Compound; Space group; System; Functional; Remark; Result
Cu10Al11SiO24H; Pm; -; r²SCAN+U+rVV10; -; "interlayer slip barrier per unit area 2.96 meV Å⁻²; interlayer sliding barrier (at the harder gap if there are two) 2.96 meV Å⁻²"
GaSbO3; R-3; N on the O site; the study of a defect (r²SCAN+rVV10, against HSE06's band edges); -; defect formation energy E_f (E_F at midgap, most favorable chemical potentials) 2.75 eV
CuI (cuprous iodide); P-3m1; H interstitial; the study of a defect (r²SCAN+rVV10, against HSE06's band edges); -; defect formation energy E_f (E_F at midgap, most favorable chemical potentials) 1.69 eV
InCuFe2Ta2HfSb2; Imm2; -; r²SCAN; -; "crystallographic density D_x 11.01 g/cm^3; energy above the convex hull of competing phases 114 meV per atom; cohesion energy 4.90 eV per atom"
Li2Cs3GeAsP2; P-1; -; G0W0 from r²SCAN; -; computed E_g^G₀W₀ 2.15 eV
CS14; R-3m; -; evGW0 from r²SCAN; -; lowest direct quasiparticle bandgap at the evGW₀ level 4.40 eV
K4Ge2Te; Fd-3m; -; r²SCAN+rVV10; -; volume 41.2 A^3/atom
AlBe2SbTe2; P63mc; -; r²SCAN+rVV10; -; ΔH_f -0.32 eV per atom
Al4Zn7Cu2Li4Se16(101); I-42m; -; r²SCAN; may be polar; surface energy 0.53 J m⁻²
Sc2Os; I4/mcm; (100) surface; r²SCAN; -; surface energy 1.54 J m⁻²
TaPd3; P63/mmc; (0001) surface; DFT-LDA; -; surface energy 2.10 J m⁻²
MgS2Br4; P21212; -; r²SCAN+rVV10; -; ΔH_f -0.70 eV per atom